With r2SCAN+rVV10, we obtain for CoTh2Br2 (space group C2/m) a plasma frequency of 2.36 eV, an RMS Fermi velocity of 3.53 ×10⁵ m/s, a ρλ of 32.8 ×10⁻¹⁶ Ω m², a ħω_p,min of 0.22 eV, a maximum plasma frequency of 2.93 eV and a ρλ product along the best axis of 20.5 ×10⁻¹⁶ Ω m².

Calculations on C12H12N8NiO (space group P-1) with r2SCAN+rVV10 yield an electron effective mass at 6° from [110] of 12 m0.